{"compound": "PtCo2Fe", "space_group": "Pmmm", "system": "(110)-oriented surface, 6.3 Å thick film", "method": "DFT (PBEsol)", "work function [eV]": 5.2}
{"compound": "Sn2Pb2Se3S", "system": "2D slab", "method": "DFT (PBEsol)", "mean distance to the nearest neighbour [Å]": 2.690, "height between the outermost atoms [Å]": 2.819, "lattice constant a [Å]": 6.014, "mean distance from S to its nearest neighbour [Å]": 2.636, "mean distance from Se to its nearest neighbour [Å]": 2.708}